Simulation summary

Within r²SCAN, Cl at a Σ = 5 (001) twist boundary in fcc Ir (substituted for Ir where the boundary is most open, one solute atom per 0.74 nm² of grain boundary) (remark: this method missed its lab check) is found to have an E_seg relative to a substitutional site in bulk Ir (negative if bound) of -1.60 eV.